Simulation summary

* Al3Ga3PN5 in P1: LDA (remark: doubtful: it includes the strain energy of another functional's geometry) excess enthalpy over a mechanical mixture of Cm Ga6PN5 and Cm Al6PN5 4.732 meV atom⁻¹